First-principles data

HSE06 hybrid DFT run on Cd5Mg2S5Se2 in Cm, no. 8 finished: calculated direct band gap = 2.242 eV, median photon energy hν for optical transitions = 6.818 eV
HSE06 hybrid DFT run on AgBC4N4 in P-43m, no. 215, -0.8% biaxial strain in the (001) plane finished: calculated direct band gap = 6.145 eV, median photon energy hν for optical transitions = 10.44 eV, elastic strain energy = 0.164 meV per atom, avg. in-plane stress (+ = tension) = -0.100 GPa
DD-r²SCANH run on C6H2I2N2O in P2_12_12_1, no. 19 finished: calculated direct band gap = 3.612 eV
TM run on Ac2SeH4 in R-3m, no. 166, on the lattice of Ac2SH4 finished: calculated direct band gap = 2.786 eV
GGA-PBEsol run on AlYZnSeTe3 in P1, no. 1 finished: calculated direct band gap = 1.385 eV
sX-LDA run on Zn3HgSe2Te2 in Amm2, on the lattice of Cd3HgSe2Te2 finished: calculated direct band gap = 0.564 eV, median photon energy hν for optical transitions = 3.820 eV
r2SCAN meta-GGA run on Pb2SnTi3O9 in P4/mmm, at 6 GPa finished: calculated direct band gap = 1.557 eV
HSE06 hybrid DFT run on Gd2S3-type Y2O3 in Pnma, no. 62, at 7.5 GPa finished: calculated direct band gap = 4.236 eV [measured: Y2O3 (Ia-3) at ambient pressure: band gap = 5.5 eV]
HSE06 hybrid DFT run on ordered Mg0.6Hg0.2Zn0.2Se in R3m, no. 160, on the lattice of Mg3HgZnS5 finished: calculated direct band gap = 1.986 eV
GW (G0W0 from PBEsol) run on TiSc2SrO6 in P4/mmm, no. 123 finished: calculated direct band gap = 0.995 eV
HSE06+D3(BJ) run on C12H4Cl4S4 in P2_1/c, no. 14, at 4 GPa finished: calculated direct band gap = 3.253 eV, hole conductivity effective mass (directional harmonic mean) = 3.888 m_0
HISS run on C8H10N2 in P2_1/c, no. 14, at 2 GPa finished: calculated direct band gap = 8.092 eV, hole conductivity effective mass (directional harmonic mean) = 1.339 m_0